First-principles data

According to DFT (LDA), the (11-20) surface plane of Cd2Hg2SSe3 (P3m1) (film thickness 4.3 Å) has an electron affinity (EA) of 4.01 eV. At the DFT-PBEsol level, a slab cut parallel to the (110) plane of Hf2Pt3Pd (t ≈ 7 Å, outermost Pd atoms replaced with Au) shows a mean nearest-neighbor separation of 2.703 Å, a z_max − z_min of the atomic positions of 4.968 Å and a d_NN between a substituted site and the rest of the film of 2.786 Å. According to r2SCAN+SOC, UO2 (Fm-3m) has a maximum site-projected spin moment of 1.795 μB and a max. abs. orbital moment on a single atom of 1.400 μB. When it is measured, the ordered moment is 1.8 μB (for U, neutron diffraction). According to vdW-DF3-opt2, a neutral iridium-on-aluminum antisite in Hf3IrAu2Al3 (P31m) (supercell of 27 atoms) has a D(E) averaged from about 0.4 eV below to about 0.4 eV above E_F of 0.609 states/eV per atom.